V at the coincidence interface of Mo(110) with Ti-terminated TiN(111), one solute atom per 0.98 nm², matched at 14:13 surface cells, rotated by 0.8°, TiN strained by 0.2% and -2.7% | GGA-PBEsol (remark: the same calculation in r2SCAN missed its lab check; an idealized interface, with no sites tried inside the TiN) | Rice-Wang ΔW_sep per solute, solute retained on the cleaved TiN surface (< 0 embrittling): 1.68 eV
Mg substituting for Al at the (211) twin boundary in θ-CuAl2, one solute atom per 0.74 nm² | GGA-PBEsol (remark: not checked against measurements) | Rice-Wang change in work of separation per solute atom, solute at its most stable site on either fracture surface (negative if embrittling): -0.18 eV
Ti in place of Si at the MoSi2(110) (tetragonal) / TaN(0001) (WC-type, Ta-terminated) coincidence interface, area per solute 0.71 nm², supercell with 4:9 surface cells, rotation angle 0.1°, in-plane strains in TaN of 2.8% and 2.5% | r2SCAN meta-GGA (remark: this method missed its lab check; an idealized interface, with no sites tried inside the TaN; the host has moments that may be an artifact; the conductor would break within itself first) | Rice-Wang ΔW_sep per solute, solute retained on the cleaved MoSi2 surface (< 0 embrittling): -0.41 eV | change in ideal work of separation per unit area on solute segregation, solute remaining on the MoSi2 surface: -0.09 J/m^2
W at the coincidence interface of Rh(111) with N-terminated wurtzite AlN(000-1), one solute atom per 0.75 nm², matched at 4:3 surface cells, rotated by 30°, AlN strained by -0.1% and -0.1% | r2SCAN meta-GGA (remark: this method missed its lab check; an idealized interface, with no sites tried inside the AlN) | Rice-Wang change in work of separation per solute atom, solute on the Rh fracture surface (negative if embrittling): -0.10 eV | solute-induced change in work of separation, with the solute on the Rh side after fracture: -0.02 J/m^2
Ti on the Si site at the Σ11 (113)[1-10] symmetric tilt grain boundary in fluorite NiSi2, 0.72 nm² per solute atom | RPBE (remark: not checked against measurements; the cut leaves faces that lie above the crystal's plain ones) | Rice-Wang change in work of separation per solute atom, solute at its most stable site on either fracture surface (negative if embrittling): 0.89 eV
Al substituting for Ta at the (10-12) twin boundary in WC-type TaN, one solute atom per 0.69 nm² | r2SCAN meta-GGA (remark: not checked against measurements) | Rice-Wang ΔW_sep per solute, no solute migration to a better surface site after cleavage (< 0 embrittling): -0.45 eV | Δ(2γ_int), solute left at its as-cleaved site: -0.10 J/m^2 | as-cleaved fracture-surface segregation energy relative to substitutional solute in bulk TaN (negative = attractive): -1.87 eV
Ti occupying a Ni site at the coincidence-site-lattice Σ7 (321)[-111] symmetric tilt boundary in CsCl-type NiAl, 0.92 nm² per solute atom | RPBE (remark: not checked against measurements) | Rice-Wang change in work of separation per solute atom, solute at its most stable site on either fracture surface (negative if embrittling): 0.26 eV
substitutional Mn_Si at the coincidence-site interface of C54-structure TiSi2(001) with a graphene bilayer, 1 solute per 0.59 nm², 1:4 surface-cell match, 0.1° rotation, graphene strained -2.8% and -3.4%, a < b < c setting | rev-vdW-DF2 (remark: the same calculation in r2SCAN missed its lab check; an idealized interface, with no sites tried inside the graphene; the fracture surfaces are metastable) | Rice-Wang ΔW_sep per solute, solute retained on the cleaved TiSi2 surface (< 0 embrittling): 0.21 eV